ZrGe3 (space group No. 63) by DFT-r2SCAN -> average volume per atom 19.8 Å³/atom
Ba4Ni2O7 (space group No. 12) by DFT-r2SCAN -> average volume per atom 15.9 Å³/atom